AgCu2SbTe4 in I-42m, #121, neutral Sb vacancy, 40-atom cell, chemical potentials of the pure elements
functional: r2SCAN+SOC
remark: doubtful: it includes the strain energy of another functional's geometry
ΔEf: 1.66 eV

Zr5Pb3P in P63/mcm, Se substituting for P, 1 in 4
functional: MS1
DOS near EF (about ±0.4 eV): 0.509 states/eV per atom

V7Pt in Im-3m, #229, Fe on the Pt site, site fraction 1/4
functional: MACE-MPA-0 (machine-learned potential)
substitution energy E_sub: 0.71 eV

Hf5Te4 in I4/m, #87, (110) surface, 7.5 Å thick film
functional: N12
remark: doubtful: it includes the strain energy of another functional's geometry
surface energy σ: 0.54 J/m²

Fe3PtNi3 in I4mm, #107, (100) surface, 5.1 Å thick film
functional: HSE06
remark: doubtful: the cells may differ in a second way, such as a distortion that only some of them made, so their differences needn't come from the stated change
DOS near EF (about ±0.2 eV): 0.319 states/eV per atom
spin polarization P close to the Fermi level: -23.51 %

CaPdO3 in P6322, #182, neutral Pd vacancy, simulation box of 30 atoms
functional: r²SCAN
total spin magnetic moment of the cell: 4.002 Bohr magnetons
largest single-site spin moment (m_max): 0.411 Bohr magnetons

Ga2AsSb in Pmn21, Sn substituting for Ga (next to 1 As and 3 Sb), 1 in 16
functional: HSE06
remark: doubtful
substitution energy E_sub: 1.57 eV

LaPtSn2 in P21/m, Zr substituting for La (15-fold site), 1 in 8
functional: MVS
DOS near EF (about ±0.4 eV): 0.344 states/eV per atom